Computed values

When the recoil ejection of SiCl from the surface of Si0.5Ge0.5(100) (2×1), H-capped on every dimer atom, with 6.5 nm⁻² of the H exchanged for Cl (one run with SiCl recoiling as a unit at an initial 7.543 eV along the outward normal, bound to the surface by 3 Si–Ge bonds, its Si starting 2.03 Å below the uppermost atom, 1.22 nm² supercell at 0 K) is calculated with r2SCAN molecular dynamics, the upward displacement of the SiCl after 12.48 fs is 0.58 Å, the upward displacement of the SiCl after 24.47 fs is 1.07 Å, the upward displacement of the SiCl after 38.27 fs is 1.52 Å, the upward displacement of the SiCl after 59.07 fs is 2.08 Å, the upward displacement of the SiCl after 79.01 fs is 2.55 Å and the upward displacement of the SiCl after 101.24 fs is 3.01 Å.